compound & system & method & remark & reactive adsorption energy relative to the gas-phase molecule (negative = exothermic) [eV] \\
\hline
trifluoroacetylacetone (enol) adsorbed on β-Si3N4(0001) with 6.0 NH2 and 6.0 NH per nm² & coverage 0.67 per nm², reacted: split into C5H4O2F3 (unbound) and H (on N), 1 O-H bond opened & RPBE-D3//r2SCAN+rVV10 & not checked against measurements; other products may be lower & -0.97 \\
AlMeCl2 adsorbed on bare C54-TiSi2(001) & coverage 0.64 per nm², reacted: 2 of its Cl on 1 Ti, its Al on 2 Si and 2 Ti, its C on 1 Ti, 1 of its H on 1 Ti, inserted into a surface bond, and in the surface 2 Si-Si and 2 Si-Ti bonds opened and 1 Si-Ti and 1 Si-Si bonds formed & r2SCAN+rVV10 & not checked against measurements; the thin slab distorts; counts from the monomer, though the vapour can be largely dimers; the surface is metastable, as it has a lower form; other products may be lower & -2.73 \\
CF$_{2}$ on the (101) surface of α-cristobalite SiO$_{2}$ carrying 4.9 F atoms per nm² & coverage 0.61 per nm², reacted: CF3 (with F from the surface, on Si) & HSE06-D3//r2SCAN+rVV10 & not checked against measurements; other products may be lower & -0.88 \\
Ta(NtBu)(NEt2)3 adsorbed on TiN(111), with a full layer of O in the places of the next N, and H on one O in three & coverage 0.62 per nm², reacted: TaC16H40N4 (with H from the surface, unbound) & vdW-DF2 & not checked against measurements; an idealized termination; other products may be lower & -1.68 \\